DFT results

a rearranged form of bare monoclinic ZrO2(001), after adsorbing 0.9 HF per nm², 1.07 nm² cell by r2SCAN+rVV10 (remark: from a provisional projection) → pre-modification mean ICOHP of the back bonds to Zr that survive, at surface O that becomes bonded to 1 added H -6.33 eV, mean ICOHP of the intact O–Zr back bonds after modification, for surface O bonded to 1 added H -3.92 eV